Simulation summary

Formula & Case & Method & Remark & Result \\
\hline
α-cristobalite SiO2(101) with 4.9 ≡Si-OH per nm² (one OH per surface Si bearing it) & etch step (*O)3Si(OH) + SF4(g) → (*O)3SiF + SF3(OH)(g) (SF4 replacing OH), lateral cell area of 1.63 nm² & HSE06-D3(BJ)//r²SCAN+rVV10 & not checked against measurements & initial-state adsorption energy E_ads (negative values indicate binding) -0.44 eV; reaction energy ΔE = E(separated products) − E(separated reactants) -0.53 eV; E_rxn at the best site found, isolated reactants to isolated products -0.62 eV; energy of reaction from the isolated reactants to the adsorbed products, without desorption -0.51 eV; energy change on desorption of the gaseous product -0.02 eV \\
otherwise Cl-covered Si(001) with a (2×1) reconstruction & reaction SiCl2(g) → SiCl2* (addition to dangling bonds; the Si atom bridges the two sites) at the two atoms of one dimer (bare Si and bare Si), 2.36 nm² slab cell & rev-vdW-DF2//r²SCAN+rVV10 & not checked against measurements; one of the step's bonds has already formed & binding energy before reaction (negative if bound) -1.43 eV \\